Computed values

Calculations on Y3Sc3CuTe2 in P-62m with r2SCAN yield an electrons per atom (filled shells, Y 4d) of 2.4, a band centre from the Fermi level (filled shells, Y 4d) of -1.81 eV, an electrons per atom (filled shells, Sc 3d) of 1.8, a band centre from the Fermi level (filled shells, Sc 3d) of -1.11 eV, an electrons per atom (filled shells, Cu 3d) of 9.6 and a band centre from the Fermi level (filled shells, Cu 3d) of -3.45 eV.
Calculations on CsUNbO6 in P21/c with r2SCAN yield a bulk over shear modulus of 1.97, a longitudinal sound speed of 3.23 km/s, a transverse sound speed of 1.78 km/s, a mean sound speed of 1.98 km/s, a Debye temperature of 221 K and a minimum lattice thermal conductivity of 0.53 W/(m K).
Calculations on Ti<sub>2</sub>Co<sub>3</sub>Sn<sub>2</sub> in R3m with r2SCAN yield an energy of formation of -0.35 eV/atom.
Calculations on Rb<sub>2</sub>CdGeCl<sub>6</sub> in Fm-3m with r²SCAN+rVV10 yield an electrons per atom (filled shells, Rb 4p) of 6.0, a band centre from the valence band top (filled shells, Rb 4p) of -10.29 eV, an electrons per atom (filled shells, Cd 4d) of 10, a band centre from the valence band top (filled shells, Cd 4d) of -8.06 eV, an electrons per atom (filled shells, Ge 4s) of 1.9 and a band centre from the valence band top (filled shells, Ge 4s) of -5.95 eV.